First-principles data

DFT-HSE06 run on Ho₂Mn₂O₇ in Fd3̄m, No. 227 (remark: 4f levels left out) finished: calculated least direct gap = 2.72 eV